Calculations on Ag4SbTe2 (C2) with r2SCAN+rVV10 yield a mean Bader charge (Ag) of 0.11 e, a mean Bader charge (Sb) of 0.07 e and a mean Bader charge (Te) of -0.25 e.